Simulation summary

Task: estimate the r²SCAN result for CoRu3 (P-6m2).
Answer: maximum on-site magnetic moment 1.82 μB, magnetization 0.37 T, unsigned degree of spin polarisation at EF 15.3 % and energetic preference for ferromagnetism over the lowest-lying alternative ordering 22 meV per magnetic atom

Task: estimate the r²SCAN result for the (010) surface of ScMo2O6 (P21/c).
Answer: specific surface energy 1.05 J/m²

Task: estimate the r2SCANh result for quadruple perovskite SrCu3Sn4O12 (remark: the magnetic order is undecided).
Answer: maximum on-site magnetic moment 0.72 μB, magnetization 0.155 T and energetic preference for ferromagnetism over the lowest-lying alternative ordering 0.0 meV per magnetic atom

Task: estimate the r²SCAN result for LaPtSb (F-43m).
Answer: bulk modulus K 92 GPa

Task: estimate the r²SCAN result for Fe6GeB2 (C2/m).
Answer: volume per atom 10.3 Å^3/atom

Task: estimate the PBEsol+DMFT at 600 K with a fixed double counting result for Zr2Mn3Ni (R-3m).
Answer: relative DMFT spectral weight of the magnetic ions at the poorer gap edge (taken as 0 for no gap or a gap set by a wide band) 0.00 %

Task: estimate the HSE result for Cd2TeSe (P-4m2).
Answer: computed smallest direct band-gap energy Eg,dir 1.36 eV

Task: estimate the r²SCAN result for Ni4Ir (I4/m).
Answer: bulk modulus K 239 GPa